DFT results

| Crystal | Symmetry | System | Method | Remark | Result |
|---|---|---|---|---|---|
| CaPb4Te5 | I4/m | - | PET-OMat-S (machine-learned potential) | - | average volume per atom 35.0 Å^3/atom |
| Y2CoIn8 | Cmmm | Lu(Y), 1 out of 6 | AM05 | doubtful: it includes the strain energy of another functional's geometry | substitution energy 0.45 eV |
| Co2Fe | I4/mcm | - | HSE06 | - | density of electronic states g(E) within roughly 0.2 eV on either side of the Fermi level 0.325 states/eV per atom; spin polarization ratio near the Fermi energy -40.66 %; highest spin magnetic moment among all atomic sites 2.913 μB |
| Ag3Cu | P4/nmm | - | r2SCAN+SOC | doubtful: it includes the strain energy of another functional's geometry | heat of formation 0.04 eV/atom |
| Sc8C5 | C2/m | v(C)^{×} (site 2 of 3), 26 atoms per supercell | r²SCAN | - | density of electronic states g(E) within roughly 0.4 eV on either side of the Fermi level 0.670 states/eV per atom |
| Ti3Pt5 | P4/mmm | (110) face, 7.0 Å thin film | r²SCAN | - | work function φ 4.59 eV |
| ordered Mg0.375Zn0.625S | P3m1 | - | DD-r2SCANH | - | calculated largest gap near EF 4.283 eV; calculated E_LUMO − E_HOMO 4.283 eV |
| Cu4Hg2Si2S4Te3Se | P1 | - | HSE06 | - | heat of formation -0.37 eV/atom |
| YZrZn2 | P4/mmm | (110) face, 4.8 Å thin film | GGA-PBEsol | - | work function φ 3.65 eV |
| Sr4IrO6 | R-3c | Rh(Ir), 1 out of 4 | rev-vdW-DF2 | - | calculated largest gap near EF 1.810 eV; calculated E_LUMO − E_HOMO 0.000 eV |
| Au8Al | I4/mmm | (101) face, 7.2 Å thin film | SevenNet-l3i5 (machine-learned potential) | - | surface formation energy 0.76 J m-2 |
| BeZn4Se3Te2 | Imm2 | (100) face, 6.1 Å thin film | MS-PBEl | - | E_vac − E_VBM 5.27 eV |
| WCr4 | I4/m | - | OFR2 | doubtful: it includes the strain energy of another functional's geometry | heat of formation 0.10 eV/atom |
| BaScP | P4/nmm | (101) surface, 7.8 Å film | GGA-PBEsol | - | surface formation energy 0.93 J m-2 |
| Co4Pt5Zn | P4/mmm | Fe(Pt) (site 1 of 3), 10% Fe doping | GGA-PBEsol | - | density of electronic states g(E) within roughly 0.4 eV on either side of the Fermi level 1.004 states/eV per atom; spin polarization ratio near the Fermi energy -52.79 %; highest spin magnetic moment among all atomic sites 2.828 μB |
| LaFeSi3 | I4mm | (100) face, 4.1 Å thin film | PBEsol+SOC | - | density of electronic states g(E) within roughly 0.2 eV on either side of the Fermi level 0.845 states/eV per atom; highest spin magnetic moment among all atomic sites 2.128 μB; largest magnitude of the atomic orbital moment μL 0.099 μB |